RPBE run on Ir2NiSi6 (Immm), (100) surface, 5.9 Å film finished: density of states within about 0.2 eV of the Fermi energy = 0.474 states/eV per atom
r2SCAN+rVV10 run on Ru5Ni (Pmn21), (100) surface, 6.8 Å film finished: density of states within about 0.2 eV of the Fermi energy = 1.361 states/eV per atom
PBE+D3(BJ) run on 4H-NbSe2, 2D form, 5 layers thick finished: density of states within about 0.2 eV of the Fermi energy = 0.869 states/eV per atom
DFT (PBE) run on TaGeSi (P3212), (0001) face, slab thickness = 6.6 Å finished: density of states within about 0.2 eV of the Fermi energy = 0.749 states/eV per atom
DFT-LDA run on PtNiS2 (R3m), sheet, 1 layer finished: density of states within about 0.2 eV of the Fermi energy = 0.565 states/eV per atom
DFT (PBE) run on TaNbC2 (P-6m2), (11-20) face, slab thickness = 6.1 Å finished: density of states within about 0.2 eV of the Fermi energy = 0.439 states/eV per atom
DFT (PBEsol) run on ZrN, (10-10)-oriented slab, thickness of about 11 Å, with substitution of the outermost N by P (remark: doubtful) finished: density of states within about 0.2 eV of the Fermi energy = 0.359 states/eV per atom
r2SCAN meta-GGA run on Cu (Fm-3m) finished: density of states within about 0.2 eV of the Fermi energy = 0.285 states/eV per atom, Fermi velocity averaged over the Fermi surface = 11.49 10⁵ m/s